Simulation summary

* A-type lanthanum sesquioxide, interstitial oxygen, charge +1, spin 1/2, about Ci symmetry, nucleus: O with 1 O at 1.32 Å and 3 La at 2.55 to 2.60 Å, part of the defect and with the most spin, mean of 2 alike: r²SCAN on HSE06 geometries (remark: this charge is never the stable one; in a test radical the isotropic part was over 25% off the all-electron value) ¹⁷O isotropic hyperfine coupling constant -51.3 MHz, electron–nuclear dipolar coupling constant T for ¹⁷O (A∥ = A_iso + 2T) -67.0 MHz
* amorphous indium-zinc oxide (1:5 In:Zn), O atom (bonded to 1 In and 4 Zn; 3.81 Å from the defect) at an O vacancy holding two H (charge +2; as one H on metal and a hydroxyl; the missing O was bonded to 3 In; nearest metals In at 2.1 Å, In at 2.2 Å, In at 2.9 Å, Zn at 3.5 Å and In at 3.6 Å): r2SCAN (remark: such values missed their lab check; a learned potential made the glass) C_Q(¹⁷O) -2.18 MHz, EFG asymmetry parameter η 0.60
* cubic diamond (carbon), antimony on a lattice site: HSE06 closest antimony–carbon distance, charge state +1 1.86 Å, distance of the Sb atom from the lattice site, charge +1 0.01 Å, closest antimony–carbon distance, charge state 0 1.87 Å, distance of the Sb atom from the lattice site, charge 0 0.00 Å
* gaseous ZnC7H15NS2 in the saturated vapor over solid Zn2(S2CNEt2)2(Et)2, molecular solid crystallizing in P21/c, primitive cell containing 2 formula units: rev-vdW-DF2 (remark: this method missed its lab check on differences between like compounds; melting and decomposition are ignored; this method overstates metal-organics' vapor pressures, on average over tenfold; this functional's sublimation energies depend on the pseudopotentials) gas-phase mole fraction at the 1 Torr saturation temperature 1
* orthorhombic titanium disilicide (TiSi2) in Fddd, (111) slab, outer planes as cut: Ti/Si/Si/Si at depths of 0.0/0.3/1.3/1.5 Å, axes: 4.8 × 8.3 × 8.5 Å: optB88-vdW//rev-vdW-DF2 (remark: not checked against measurements) vacuum work function 3.61 eV; vs observed: TiSi2 (Fddd): work function 3.95 eV
* CHCHO* + O* → CCHO* + OH* step on the (321) surface of Mo: rev-vdW-DF2 (remark: this method missed its lab check) Ea relative to separately adsorbed reactants 1.11 eV
* bare amorphous InGaZnO4, I atom (bonded to Si, and to Ga of the surface) of intact adsorbed SiH2I2, coverage 0.86 per nm²: PBEsol ΔSCF on r²SCAN+rVV10 geometries (remark: not checked against measurements; one small patch, and a learned potential made the glass; at best metastable, as a reacted form is lower) I 3d5/2 binding energy shift relative to I bonded to Si in gas-phase SiH2I2 -1.16 eV
* Si(OH)3(CH2NH2) + H2O → CH3(NH2) + Si(OH)4 (in water), 1 M undissociated species in pure water, implicit solvent only: ωB97M-V/SMD//B3LYP-D4 (remark: checked against only a few measurements) ΔG of reaction (25 °C) -118.0 kJ/mol, ΔE_rxn (electronic) -107.4 kJ/mol
* w-GaN:Y with Y at 41.7% of cation sites, zero stress, single Ga28Y20N48 SQS, homogeneous polarization switching via the nonpolar h-BN-like phase: HSE06 on r²SCAN+rVV10 geometries calculated band gap (at the transition state) 2.29 eV
* gaseous SiH(NMe2)⁻, doublet, anion of: (dimethylamido)hydridosilicon: ωB97X-D3(BJ) (remark: more diffuse functions might bind the anion more; the ion is at best metastable) Hirshfeld charge of the silicon atom -0.45 e, q_Hirshfeld(terminal H on central Si) -0.16 e, dimethylamido ligand charge (Hirshfeld) -0.39 e, Hirshfeld spin population on the Si atom 0.79, spin population (Hirshfeld) of the terminal hydrogen attached to the central silicon 0.04, spin population (Hirshfeld) on N(CH3)2 0.17
* W in Pm-3n, slip by [100] on (001), between atomic planes 1.26 Å apart: LDA on r²SCAN geometries (remark: not checked against measurements) unstable stacking energy, atoms relaxed only perpendicular to the fault plane 3577 mJ/m²
* NbPtGe in Pnma, r2SCAN structure, axes b < a < c: HSE06 + Boltzmann transport with a constant mean free path (remark: the same calculation in r2SCAN missed its lab check) apparent carrier concentration from the magnitude of the mean Hall coefficient at 295 K 1.39 ×10²² cm⁻³, Hall mobility at 295 K normalized to a 1 nm mean free path 2.10 cm²/Vs
* interstitial N2 molecule in a-InZnO with In:Zn = 2:1, averaged over sites bordering voids, Fermi level at the bottom of the conduction band, N2 gas as reference: r2SCAN (remark: a learned potential made the glass; not checked against measurements; without dispersion) E_form, charge state 0 1.15 eV
* tetragonal GeSi3 in P-4m2, substitutional phosphorus impurity at the silicon site, ordered alloy, 4-fold Si-coordinated 1c site, mean host bond length 2.36 Å: r²SCAN with HSE06 band edges (remark: a further charge may be stable; this method missed its lab check) highest stable charge state 1 e, lowest thermodynamically stable charge state 0.00 e
* the reaction Ir(acac)(CO)2* → Ir(CH3C(O)CHC(CH2)O)(CO)2* + H* on Si-terminated IrSi(011) (axes b < a < c), acac: acetylacetonate: harmonic transition-state theory on RPBE//rev-vdW-DF2 decadic logarithm of the forward rate coefficient in s⁻¹ at 200 °C 6.7, decadic logarithm of the forward rate coefficient in s⁻¹ at 300 °C 7.5, decadic logarithm of the forward rate coefficient in s⁻¹ at 400 °C 8.2, log10 γ at 300 °C, γ = reaction probability per gas-surface collision -5.7
* SnS-type phase of monolayer SnS, zigzag-direction strain of +4%, laterally clamped, geometry optimization from a polar state: LDA (remark: not checked against measurements; the polar form is unstable; another form is lower than the polar one) calculated band gap 0.99 eV
* anatase titanium(IV) oxide, substitutional yttrium impurity at the titanium site, lowest-energy structure taken separately for each charge: HSE06 (remark: an unsure charge correction; not checked against measurements) ΔE^f (q = -1, EF = Ev, hydrostatic, ΔV/V0 = +1.5%) -291 meV, change in defect formation energy at +2% biaxial strain in the (001) plane for charge state -1, with the Fermi level at the VBM -329 meV, ΔE^f (q = -1, EF = Ev, σ ∥ [100], ε = +1%) -63 meV
* HBr adsorbed on bare α-Al2O3(0001), coverage 0.73 per nm², reacted: split into Br (on Al) and H (on O), 1 Br-H bond opened: r²SCAN+rVV10 net Bader charge on the adsorbate's original atoms -0.21 e, vacuum level shift upon adsorption 0.65 eV
* NH3 adsorbed on Ru(10-11): rev-vdW-DF2 (remark: this method missed its lab check on binding energies) adsorption Gibbs free energy ΔG_ads(T, p) at T = 200 °C and p = 10 Pa, harmonic approximation -0.11 eV, adsorption Gibbs free energy ΔG_ads(T, p) at T = 300 °C and p = 10 Pa, harmonic approximation 0.10 eV, adsorption Gibbs free energy ΔG_ads(T, p) at T = 400 °C and p = 10 Pa, harmonic approximation 0.31 eV
* elementary step CCCC(ads) → CCC(ads) + C(ads) on tetragonal MoSi2(112) with Si termination: harmonic transition-state theory on r²SCAN+rVV10//rev-vdW-DF2 (remark: the same calculation in rev-vdW-DF2 missed its lab check on barriers) decadic logarithm of the forward rate coefficient in s⁻¹ at 200 °C -4.4, decadic logarithm of the forward rate coefficient in s⁻¹ at 300 °C -1.2, decadic logarithm of the forward rate coefficient in s⁻¹ at 400 °C 1.1
* cubic gallium(III) antimonide, substitutional molybdenum impurity at the gallium site, chemical potentials referenced to the elemental phases: HSE06 (remark: an unsure finite-size correction; a hybrid suits this metal reservoir poorly; not checked against measurements) formation energy with the Fermi level at midgap 2.95 eV, favoured charge state with the Fermi energy at the middle of the band gap 0.00 e, defect formation energy of the +1 charge state for EF at the valence band edge 2.70 eV, defect formation energy of the 0 charge state for EF at the valence band edge 2.95 eV, defect formation energy of the -1 charge state for EF at the valence band edge 3.64 eV
* the aqueous cleavage of the B-O bond of B(OH)2-OSi(OH)3 (a cluster model of borosilicate glass) by acid hydrolysis with H3O⁺, 3 further explicit waters, etchant at 1 mol/L, an alternative to the lowest path found, associative path: LC-ωPBE-D3(BJ)/SMD//B3LYP-D4 (remark: this method missed its lab check; probably too high, as the hydronium must stay beside the bond) overall free-energy barrier ΔG‡ (25 °C, largest climb from the reactants or any earlier minimum) 73.2 kJ/mol
* C96H54 model of a-C:H at 36 at% H, one CO molecule, one simulation cell's bottleneck, ring of 21 C atoms, centered 1.32 Å from the closest atom of the pristine glass, closest contact O···H = 2.03 Å: r²SCAN+rVV10 (remark: not checked against measurements; the glass is a bond-switching model; for the intact gas, which may also react with the glass) overall permeation barrier along the optimal minimum-energy path (MEP) through the glass, referenced to the isolated gas species 1.17 eV, diffusion barrier (highest point on the lowest-barrier path through the glass, relative to the lowest-energy site) 1.57 eV, ZPVE contribution to the permeation energy barrier 0.05 eV
* FeB-type PtY, r2SCAN-relaxed structure, b < c < a: r²SCAN+SOC ⟨vF⟩ 4.30 ×10⁵ m/s